Simulation summary

[transition-state theory on optB88-vdW//r2SCAN+rVV10] amorphous SiO2 film surface with an areal OH density of 4.1/nm², reaction O-H* + RuCp2 → O-Ru(C5H5)* + CpH (RuCp2 = bis(cyclopentadienyl)ruthenium) at a full inhibitor layer of butylphosphonic acid (bound by BuPO3H2 + OH* → PC4H10O3* + H2O; 3.4 per nm²), surface cell area 1.45 nm², p = 10 Pa (remark: not checked against measurements; a structure isn't fully relaxed; from a constrained structure, not a true saddle; one patch of a glass that a learned potential made; the final products' energy is unknown; the slab has a lower form; with estimated vibrations): log10(r_net / s⁻¹) per site at 150 °C, competing reactions neglected = -69.0, log10(r_net / s⁻¹) per site at 250 °C, competing reactions neglected = -55.9, log10(r_net / s⁻¹) per site at 350 °C, competing reactions neglected = -47.1
[transition-state theory on rev-vdW-DF2//r2SCAN+rVV10] clean (110) surface of tungsten, reaction Mo(NtBu)2(NMe2)2 → Mo(NtBu)(NMe2)2* + NtBu* (Mo(NtBu)2(NMe2)2 = bis(tert-butylimido)bis(dimethylamido)molybdenum) at a full inhibitor layer of butanal (bound by butanal → C4H7O* + ½ H2; 4.0 per nm²), surface cell area 1.48 nm², p = 10 Pa (remark: not checked against measurements; from a constrained structure, not a true saddle; its electronic state is in doubt; the final products' energy is unknown; with estimated vibrations): log10(r_net / s⁻¹) per site at 150 °C, competing reactions neglected = -81.1, log10(r_net / s⁻¹) per site at 250 °C, competing reactions neglected = -66.9, log10(r_net / s⁻¹) per site at 350 °C, competing reactions neglected = -57.2
[transition-state theory on r2SCAN+rVV10] clean (0001) surface of ruthenium, reaction [C2H5O]* + MoO2Cl2 → Cl* + [C2H5O]MoO2Cl at a full inhibitor layer of ethanol (bound by EtOH → C2H5O* + ½ H2; 5.7 per nm²), surface cell area 1.57 nm², p = 10 Pa (remark: not checked against measurements; a higher saddle may lie on the way; a lower path may exist; from a constrained structure, not a true saddle; the adsorbed precursor is ionized, so this holds only at about one per cell; the top may be a constrained point on the way into the layer; with estimated vibrations): log10(r_net / s⁻¹) per site at 250 °C, competing reactions neglected = 1.1, log10(r_net / s⁻¹) per site at 400 °C, competing reactions neglected = 0.8, log10(r_net / s⁻¹) per site at 550 °C, competing reactions neglected = 0.6
[transition-state theory on ωB97M-V//r2SCAN+rVV10] beta-Si3N4 (0001) with 6.0 OH and 6.0 NH groups per nm², reaction O-H* + Mo(MeCp)(CO)2(NO) → O-Mo(CO)2(NO)* + MeCpH (Mo(MeCp)(CO)2(NO) = dicarbonyl(methylcyclopentadienyl)(nitrosyl)molybdenum), surface cell area 1.50 nm², p = 10 Pa (remark: r2SCAN+rVV10 missed its lab check on sticking probabilities; a higher saddle may lie on the way; an unconfirmed saddle; the slab has a lower form): log10(r_net / s⁻¹) per site at 150 °C, competing reactions neglected = -12.7, log10(r_net / s⁻¹) per site at 250 °C, competing reactions neglected = -10.7, log10(r_net / s⁻¹) per site at 350 °C, competing reactions neglected = -9.2, log10(r_net / s⁻¹) per site at 450 °C, competing reactions neglected = -8.2
[transition-state theory on r2SCAN+rVV10] Cu2O(100) with bridging OH at an areal density of 5.6/nm², standing in for copper's native oxide, reaction O-H* + MoCl5 → O-MoCl4* + HCl at a full inhibitor layer of butylphosphonic acid (bound by BuPO3H2 + OH* → PC4H10O3* + H2O; 5.6 per nm²), less one molecule per cell,, surface cell area 1.43 nm², p = 10 Pa (remark: not checked against measurements; a higher saddle may lie on the way; a surface atom is drawn up, over an unknown barrier; an unconfirmed saddle; its electronic state is in doubt; the adsorbed precursor is ionized, so this holds only at about one per cell; the reference layer relaxed to a lower form; with estimated vibrations): log10(r_net / s⁻¹) per site at 250 °C, competing reactions neglected = -6.1, log10(r_net / s⁻¹) per site at 400 °C, competing reactions neglected = -4.1, log10(r_net / s⁻¹) per site at 550 °C, competing reactions neglected = -2.8
[transition-state theory on rev-vdW-DF2//r2SCAN+rVV10] bare Mo(110), reaction MoCl5 → MoCl4* + Cl* at a full inhibitor layer of (dimethylamino)trimethylsilane (bound by SiMe3(NMe2) → SiC5H14N* + ½ H2; 2.0 per nm²), 1.54 nm² cell, gas at 10 Pa (remark: not checked against measurements; from a constrained structure, not a true saddle; the inhibitors move aside, over an unknown barrier; with estimated vibrations): log10(r_net / s⁻¹) per site at 250 °C, competing reactions neglected = 4.1, log10(r_net / s⁻¹) per site at 400 °C, competing reactions neglected = 4.1, log10(r_net / s⁻¹) per site at 550 °C, competing reactions neglected = 4.0
[transition-state theory on optB88-vdW//r2SCAN+rVV10] clean (111) surface of copper, reaction CH3S* + H2O → MeSH + OH* at a full inhibitor layer of methanethiol (bound by MeSH → CH3S* + ½ H2; 6.1 per nm²), surface cell area 1.48 nm², p = 10 Pa (remark: r2SCAN+rVV10 missed its lab check on layers' densities and losses; a higher saddle may lie on the way; a lower path may exist): log10(r_net / s⁻¹) per site at 150 °C, competing reactions neglected = -6.3, log10(r_net / s⁻¹) per site at 250 °C, competing reactions neglected = -5.0, log10(r_net / s⁻¹) per site at 350 °C, competing reactions neglected = -4.1, log10(r_net / s⁻¹) per site at 450 °C, competing reactions neglected = -3.4
[transition-state theory on optB88-vdW//r2SCAN+rVV10] amorphous HfO2 with 6.7 OH per nm², reaction [C6H6N]* + Hf(MeCp)2Me(OMe) → Me* + [C6H6N]Hf(MeCp)2(OMe) (Hf(MeCp)2Me(OMe) = methoxo(methyl)bis(methylcyclopentadienyl)hafnium) at a full inhibitor layer of aniline (bound by aniline + OH* → C6H6N* + H2O; 4.2 per nm²), less one molecule per cell,, 1.19 nm² cell, gas at 10 Pa (remark: not checked against measurements; one patch of a glass that a learned potential made; with estimated vibrations): log10(r_net / s⁻¹) per site at 150 °C, competing reactions neglected = -18.9, log10(r_net / s⁻¹) per site at 250 °C, competing reactions neglected = -16.0, log10(r_net / s⁻¹) per site at 350 °C, competing reactions neglected = -14.1